Calculated properties

formula	symmetry	method	ΔE to next VB (same spin) [eV]
KEuPO₄	Pnma	DFT-r2SCAN	0.00